Computed values

Compound	Functional	Si-I bond length in the transition state (breaking bond) [Å]	Magnitude of the TS imaginary frequency with the slab atoms held fixed [cm^-1]	net adsorbate charge at the transition state from Bader analysis [e]	E_ZPE(TS) − E_ZPE(IS) [eV]
elementary step SiClI* → SiCl* + I* on the Si-terminated (210) surface of TiSi (cell with b < c < a)	rev-vdW-DF2	3.36	82	-0.76	-0.01